{"compound": "AlN", "system": "Ca incorporated on the Al sublattice complexed with B incorporated on the Al sublattice, charge state -1", "method": "r²SCAN", "remark": "such values missed their lab check, which had only other elements", "Al 2p XPS binding energy shift from the pristine host (initial-state approximation, one atom 2.5 Å away from the defect center) [eV]": -0.40, "Al 2p XPS binding energy shift from the pristine host (initial-state approximation, one atom 2.6 Å away from the defect center) [eV]": -0.39, "Al 2p binding-energy shift from the defect-free crystal in the initial-state approximation (average of 2 atoms 3.0 Å from the defect center) [eV]": -1.10, "Al 2p binding-energy shift from the defect-free crystal in the initial-state approximation (average of 2 atoms 3.8 Å from the defect center) [eV]": -0.20, "Al 2p XPS binding energy shift from the pristine host (initial-state approximation, one atom 4.2 Å away from the defect center) [eV]": -0.22, "Al 2p XPS binding energy shift from the pristine host (initial-state approximation, one atom 4.4 Å away from the defect center) [eV]": -0.73}
{"compound": "corundum (Al2O3)", "system": "interstitial Cu atom complexed with C incorporated on the O sublattice, charge state -1", "method": "r²SCAN", "remark": "such values missed their lab check, which had only other elements", "Al 2p XPS binding energy shift from the pristine host (initial-state approximation, one atom 1.8 Å away from the defect center) [eV]": -1.38, "Al 2p XPS binding energy shift from the pristine host (initial-state approximation, one atom 2.0 Å away from the defect center) [eV]": -1.43, "Al 2p XPS binding energy shift from the pristine host (initial-state approximation, one atom 2.1 Å away from the defect center) [eV]": -1.28, "Al 2p XPS binding energy shift from the pristine host (initial-state approximation, one atom 2.7 Å away from the defect center) [eV]": -1.33, "Al 2p XPS binding energy shift from the pristine host (initial-state approximation, one atom 2.9 Å away from the defect center) [eV]": -0.21, "Al 2p XPS binding energy shift from the pristine host (initial-state approximation, one atom 3.1 Å away from the defect center) [eV]": -0.25}
{"compound": "AlAs", "system": "Al vacancy complexed with Te incorporated on the As sublattice, charge state -2", "method": "r²SCAN", "remark": "such values missed their lab check, which had only other elements; one k-point can split like atoms by about 0.3 eV", "Al 2p binding-energy shift from the defect-free crystal in the initial-state approximation (average of 3 atoms 3.2 Å from the defect center) [eV]": -0.38, "Al 2p binding-energy shift from the defect-free crystal in the initial-state approximation (average of 6 atoms 4.1 Å from the defect center) [eV]": -0.78, "Al 2p binding-energy shift from the defect-free crystal in the initial-state approximation (average of 3 atoms 4.9 Å from the defect center) [eV]": -0.81}